Al-terminated θ-CuAl2(110) under a thin melt-quenched Ta layer, layer of 26 atoms per nm², mean of 2 samples, cut with its top layer 1.35 Å above the next (Al) layer, termination variant 1, 163 Å² surface cell / r²SCAN (remark: a learned potential made the layer) / mean Al-Ta bond length between added atoms and the substrate: 2.84 Å / mean Cu-Ta bond length between added atoms and the substrate: 3.08 Å
CsCl-type RhAl(110) with a thin Ta capping layer generated by the melt-quench method, 26 atoms/nm² layer, averaged over 2 samples, 100 Å² surface cell / r²SCAN (remark: a learned potential made the layer; the samples are probably one ordered structure) / mean Al-Ta bond length between added atoms and the substrate: 2.94 Å / mean Rh-Ta bond length between added atoms and the substrate: 2.81 Å